formula; system; theory; remark; result
vacant O site near the boundary between non-crystalline ZrO2 and non-crystalline Al2O3; 4.1 Å into the amorphous Al2O3 from interface 1, at a site bonded to 3 Al; r²SCAN; "one site in one model; the glass itself may hold the carrier; includes a wider rearrangement of the stack; not converged with the cell's size; the same calculation in HSE06 missed its lab check"; transition level above valence band of amorphous ZrO2 (+1/0) 3.62 eV
an O vacancy near the interface of amorphous ZrO2 on amorphous SiO2; 2.0 Å into the amorphous ZrO2 from interface 2, at a site bonded to 3 Zr; HSE; "one site in one model; the glass itself may hold the carrier; a lower structure may be missing; this method missed its lab check"; "transition level above valence band of amorphous ZrO2 (+2/0) 4.77 eV; transition level below conduction band of amorphous ZrO2 (+2/0) 0.29 eV; transition level above valence band of amorphous SiO2 (+2/0) 5.27 eV; transition level below conduction band of amorphous SiO2 (+2/0) 2.20 eV"